We ran r2SCAN+rVV10 on CsPSeS2 (Immm) (at 300 K) and found that its phonon frequency below which 50% of the heat is carried is 28 cm^-1 and its phonon frequency below which 90% of the heat is carried is 93 cm^-1. When TiCl3 (C2/c) (at 600 K) is calculated with r2SCAN+U+rVV10, the median phonon mean free path for heat conduction is 6.6 nm, the κ-weighted median phonon speed is 2.1 km s⁻¹ and the τ_median of heat-conducting phonons is 2.7 ps.